Simulation summary

crystal & space group & method & remark & enthalpy of mixing ΔH_mix from the Pmn21 end members HfZrSiGe and HfScSiGe [meV atom⁻¹] \\
\hline
Hf2ZrScSi2Ge2 & Pm & RPBE & doubtful: it includes the strain energy of another functional's geometry & 0.290 \\